Compound, Symmetry, Case, Method, Remark, Result
Zn-doped rutile TiO2 with 2 Zn replacing Ti and 2 O vacancies per 8 formula units, -, "most stable configuration found, cell and ions fully relaxed, P1 symmetry, ideal rutile axes (a ≤ b)", DFT-LDA, the same calculation in PBEsol on the r2SCAN+rVV10 structure missed its lab check; the rutile cell is probably only metastable, "ε_∞,aa 5.74; bb component of the electronic dielectric tensor 5.71; high-frequency dielectric constant along c 6.20"
"wurtzite AlN doped with O (6.25% of anion sites), charge-compensated by cation vacancies (2.08% of cation sites)", -, "(0001)-oriented layer strained +2% along both in-plane axes, Al47N45O3 cell", r²SCAN+rVV10, -, "effective coordination number of aluminum 4.0; d_mean(Al), bond length 1.901 Å; effective coordination number of nitrogen 4.0; d_mean(N), bond length 1.905 Å; effective coordination number of oxygen 3.0; d_mean(O), bond length 1.830 Å"
reaction Co(EtCp)* → Co* + (EtCp)* on Al/Co-terminated CoAl(110), -, -, optB88-vdW//rev-vdW-DF2, the same calculation in rev-vdW-DF2 missed its lab check; DFT didn't follow the whole path, E_a from the adsorbed reactant 1.50 eV
polar Pca2₁ ZrO2 containing Fe on 18.8% of cation sites together with compensating O-site vacancies on 4.69% of O sites, -, "0 GPa, Zr26Fe6O61 quasirandom supercell, single configuration", r²SCAN+rVV10, -, "effective coordination number of iron 5.1; d_mean(Fe), bond length 2.004 Å; effective coordination number of zirconium 6.5; d_mean(Zr), bond length 2.134 Å; effective coordination number of oxygen 3.3; d_mean(O), bond length 2.109 Å"
gas-phase reaction Te(NEtMe)2 → TeH(NEtMe) + MeN=CHMe, -, -, CCSD(T)//PBE0-D3(BJ), not checked against measurements, reaction enthalpy at 298 K 48.7 kJ/mol
amorphous In-Zn oxide (In:Zn = 2:1), -, "In atom (neighbours O at 2.17, 2.17, 2.21, 2.21, 2.32 and 2.33 Å; H at 2.30 Å; nearest metal Zn at 3.21 Å; 2.3 Å from the defect) at interstitial H (charge 0; as H on metal; nearest metals Zn at 1.7 Å, In at 2.3 Å, Zn at 2.4 Å, Zn at 2.6 Å and In at 3.2 Å)", LAK on r²SCAN geometries, a learned potential made the glass; the structure isn't a minimum in HSE06; this form is never the stable one in HSE06, spin-up minus spin-down s-electron count in the atomic PAW sphere -0.004 electrons; spin-up minus spin-down p occupancy of the atom's PAW sphere -0.002 electrons; d contribution to the atomic spin moment inside the PAW sphere 0.004 electrons
reactant-side complex on the gas-phase pathway from MoF6 + cyclo[NHSiH2NHSiH2] to Mo(NHSiH2NHSiH2F)F5, -, singlet; second reactant: a molecular model of a silazane ring of two Si; surface modeled: silicon nitride, ωB97X-D3(BJ), a structure keeps a stray imaginary mode, ΔS with respect to the free reactants at 298 K and 1 bar -170.0 J/(mol K)
gaseous SiBr4, -, name: silicon tetrabromide, ωB97M-V//ωB97X-D3(BJ), -, weight of Br-centered 4p orbitals in the relaxed anion's excess-electron orbital 50 %; weight of Si-centered 3s orbitals in the relaxed anion's excess-electron orbital 30 %; weight of Si-centered 3p orbitals in the relaxed anion's excess-electron orbital 15 %; r.m.s. radius of the attached electron's orbital in the geometry-optimised anion 2.4 Å
aqueous oxidation of the Ge-H bond of GeH(GeH3)2-H (a cluster model of germanium) by H2O2 with HF, -, "+3 explicit H2O, [preassociated etchant] = 1 M, one-step oxidation", LC-ωPBE-D3(BJ)/SMD//B3LYP-D4, this method missed its lab check, "G(reactant complex) − G(separated reactants) at 25 °C 18.9 kJ/mol; Gibbs energy of the transition state relative to the separated reactants (Ge-O forms, H-O forms, Ge-H breaks, O-O breaks and H transfer, 25 °C) 164.0 kJ/mol; G_rel of the product complex (25 °C, reference: infinitely separated reactants) -350.2 kJ/mol"
individual Pt atom on free-standing graphene with a pore-6 defect (six atoms of one ring removed) and 6 O substitutionals on the rim sites, -, -, RPBE on r²SCAN+rVV10 geometries, the same calculation in r2SCAN+rVV10 missed its lab check, "E_b at the lowest-energy site, relative to the free atom (positive = bound) 1.92 eV; E_TS − E_free atom for penetration through the sheet 0.09 eV; energy change from an adatom on the pristine sheet to the most stable site -0.83 eV; energy difference between the penetration transition state and an adatom on the pristine sheet, positive if the transition state is higher 1.18 eV"
"SiMe3(OEt) adsorbed on TiN(111), with a full layer of NH in the places of the next N", -, "molecular adsorption, coverage 1.08 nm⁻²", rev-vdW-DF2, not checked against measurements; an idealized termination, adsorption energy E_ads (negative = exothermic) -0.53 eV
alpha-aluminum oxide, -, "Cu(i), charge 0, spin 1/2, about C1 symmetry, nucleus: O with 3 Al at 1.80 to 1.89 Å and 1 Cu at 2.03 Å, 2.45 Å from the atom with the most spin", PBEsol on HSE06 geometries, this charge is never the stable one, isotropic hyperfine parameter a for ¹⁷O -173 MHz; ¹⁷O axial hyperfine parameter b with A∥ = a + 2b -15.9 MHz; N↑ − N↓ in the atom's Voronoi cell 0.112 electrons
bare W(110), -, "reaction Ru(EtCp)2 → C14H17Ru* + H* (by C-H scission; Ru(EtCp)2 = bis(ethylcyclopentadienyl)ruthenium) at a full inhibitor layer of 3-hexyne (bound by hexyne → C6H9* + ½ H2; 3.4 per nm²), 1.48 nm² cell, gas at 10 Pa", transition-state theory on optB88-vdW//r²SCAN+rVV10, not checked against measurements; an unconfirmed saddle; assumes that the H is carried off; with estimated vibrations, "log10 of the net rate per site in s⁻¹ at 150 °C, for this reaction in the absence of competing ones -13.6; log10 of the net rate per site in s⁻¹ at 250 °C, for this reaction in the absence of competing ones -11.3; log10 of the net rate per site in s⁻¹ at 350 °C, for this reaction in the absence of competing ones -9.8"
Al(CH3)3F(ads) + TiF3(ads) → Al(CH3)2F(ads) + Ti(CH3)F3(ads) on Al-terminated γ-TiAl(110), -, -, harmonic transition-state theory on rev-vdW-DF2, this method missed its lab check on barriers, "log10 of the reverse rate constant in s⁻¹ at 300 °C, per site at unit coverages 0.6"
interstitial H near the interface of GeO2 on Ge(001), -, "6.3 Å into the Ge from interface 1, bonded to 2 Ge at charge +1, bonded to 1 Ge at charge -1", HISS, one site in one model; its depth differs with its charge; the same calculation in HSE06 missed its lab check, "E(+1/-1) − E_V, with E_V of Ge 0.56 eV"
free-standing 1T-PtS2 monolayer with Te at the S site, -, -, r²SCAN+rVV10, not checked against measurements, E_f (q = 0) vs. solid Te and α-S 0.33 eV
amorphous In-Ga-Zn oxide (In:Ga:Zn = 1:3:6), -, "O atom (bonded to 2 In and 1 Ga; 3.92 Å from the defect) at an O vacancy (charge +2; the missing O was bonded to 1 In and 3 Zn; nearest metals Zn at 2.2 Å, In at 2.4 Å, Zn at 2.8 Å, Ga at 3.0 Å and Zn at 3.0 Å)", r2SCAN meta-GGA, such values missed their lab check; a learned potential made the glass, ¹⁷O quadrupolar coupling constant C_Q 4.39 MHz; electric-field-gradient (EFG) asymmetry η 0.46
wurtzite Al0.67Sc0.33N(0001) thin-film capacitor with its top and bottom Pt(111) electrodes shorted together, -, "8 cation planes thick, ordered alloy with zigzag chains of the rarer cation, fcc Pt strained to fit the film, abrupt single-domain model, with 1/3 N removed for each outermost cation at its top interface, polarized toward the top interface", r²SCAN+rVV10, not checked against measurements, "zero-field P_z of the mid-film structure (layered hexagonal reference) 97.0 μC cm⁻²; electric flux density at the center of the film 93.3 μC cm⁻²; mid-film strain along the film normal, referenced to bulk with identical in-plane lattice constants -0.6 %; average out-of-plane polar off-centering of cations relative to anions in the bulk 0.50 Å"
the gas-phase reaction IrH(PF3)4 + NH3 → Ir(NH2)(PF3)4 + H2, -, -, ωB97M(2)//PBE0-D3(BJ), not checked against measurements; a lower saddle may have been missed; the barrier from the reactants' complex may be much higher, "Δ‡H (one step, 298 K, from separated reactants) 336.6 kJ/mol"
ZrO2 in space group Pca2₁ (No. 29), -, "film orientation (101), biaxial strain -1%, domain state: single, tensor axes: 1 = long axis, 3 = P direction from the fluorite reference", r2SCAN meta-GGA, not checked against measurements, stiffness tensor element c11 380 GPa; stiffness tensor element c22 384 GPa; stiffness tensor element c33 381 GPa; stiffness tensor element c23 129 GPa; stiffness tensor element c13 112 GPa; stiffness tensor element c12 153 GPa
"Si0.5Ge0.5(100), with OH on each dimer's Si and H on its Ge, on alternate sides of the row", -, "C atom (in C5H8O2; bonded to H and 2 C) of reacted acetylacetone (enol) (inserted into a surface Ge-Si bond), coverage 0.82 per nm²", HSE06 ΔSCF on r²SCAN+rVV10 geometries, one random arrangement of the alloy; other products may be lower, binding energy E_b of the carbon 1s level with respect to the vacuum level of the surface without adsorbates (calibrated to one measured line) 288.58 eV
elementary step HCOOH* → HCOO* + H* on CH2CHCH2-covered Mo(110) with 2.7 preadsorbed CH2CHCH2 per nm², -, 1.12 nm² of surface per periodic cell, RPBE//rev-vdW-DF2, not checked against measurements, "energy change of the surface reaction, each species adsorbed on its own -1.35 eV"
a-InZnO (In:Zn = 1:3), -, "Zn atom (bonded to 4 O; 3.06 Å from the defect) at an O vacancy (charge 0; the missing O was bonded to 2 In and 1 Zn; nearest metals Zn at 1.6 Å, In at 1.9 Å, In at 2.3 Å, Zn at 2.7 Å and Zn at 3.1 Å)", r2SCAN meta-GGA, not checked against measurements; a learned potential made the glass; it may ionize in a larger cell; with the core hole its sign may differ, initial-state chemical shift of the Zn 1s binding energy from its mean in the defect-free film 0.17 eV; initial-state chemical shift of the Zn 1s XPS binding energy from the same atom's defect-free value 0.09 eV
bare Rh(111) surface, -, "reaction MoCl5 → MoCl4* + Cl*, cell footprint 0.99 nm²", optB88-vdW//r²SCAN+rVV10, r2SCAN+rVV10 missed its lab check on barriers; its electronic state is in doubt; r2SCAN+rVV10's magnetism here may be an artefact, ΔE‡ (from the adsorbed state) 0.15 eV; energy of the transition state with respect to the separated reactants -4.08 eV
initially clean Cu(100) after adsorption of 3.9 Br atoms per nm², -, simulation cell with a 1.01 nm² cross-section parallel to the surface, r²SCAN+rVV10, this method missed its lab check on level shifts, work function (WF) 4.78 eV; shift in work function (ΔΦ) caused by the surface modification 0.18 eV
one Sn atom filling a single Ru vacancy 1.3 Å beneath the Al-terminated (100) facet of RuAl, -, -, RPBE on rescaled rev-vdW-DF2 geometries, "the same calculation in rev-vdW-DF2 missed its lab check on pure metals; metastable, as the impurity lies lower away from the site", "energy change on replacing one ruthenium atom with tin (source: solid α-tin, sink: solid ruthenium) 2.59 eV; ΔE_seg (this site minus the equivalent site at 4.3 Å depth) 1.25 eV"
gaseous ZrCl4(py), -, name: tetrachloro(pyridine)zirconium, ωB97X-D3(BJ), -, zero-point energy 2.643 eV
p(2×2) asymmetric-dimer reconstruction of clean Si(100), -, "C atom (bonded to 2 O, and to Si of the surface) of intact adsorbed CO2, surface coverage 0.85 nm⁻²", r²SCAN on r²SCAN+rVV10 geometries, "less sure, as electrons probably drifted into a level that the hole pulls down", "final-state Bader charge of C, including the core-hole charge 0.34 e; ΔN_Bader of the adsorbate (core-hole state minus ground state, overestimates charge transfer) 0.50"
"polar orthorhombic (Pca21) ZrO2 with 12.5% Ce on the cation sites, the dopants clustered on neighbouring sites", -, "σ = 0, Zr28Ce4O64 cell, uniform +P → tetragonal → −P switching", HSE06 on r²SCAN+rVV10 geometries, not checked against measurements, ΔE_sw (switching barrier) 22.3 meV per formula unit
Al1 As4 In3, P-43m, "Cr(i), ordered alloy, at the chemical-potential limit that minimizes the defect formation energy, μ_Cr = -0.08 eV referenced to the element", r²SCAN+rVV10 with HSE06 band edges, a lower state may be missing; not checked against measurements, formation energy at the VBM for charge state +2 0.58 eV; formation energy at the VBM for charge state +1 0.70 eV; defect formation energy E^f for a mid-gap Fermi level 1.22 eV
"amorphous multicomponent oxide with In, Ga and Zn cations in a mole ratio of 4:2:3", -, "Ga atom (bonded to 4 O; to 5 O without the defect; 2.05 Å from the defect) at an O vacancy (charge +2; the missing O was bonded to 2 In, 1 Ga and 1 Zn; nearest metals Ga at 2.0 Å, In at 2.1 Å, In at 2.5 Å, Zn at 2.6 Å and Zn at 3.2 Å)", r2SCAN meta-GGA, such values missed their lab check; a learned potential made the glass, ⁷¹Ga quadrupole coupling C_Q (eQV_zz/h) 15.5 MHz; electric-field-gradient (EFG) asymmetry η 0.58
amorphous phase of InGaZnO4 (3 K/ps quench), -, "Ga atom (bonded to 5 O at 1.86 to 2.04 Å), quenched structure 7, no defects", LAK on r²SCAN geometries, such values missed their lab check; a learned potential made the glass, ⁷¹Ga quadrupole coupling C_Q (eQV_zz/h) -13.1 MHz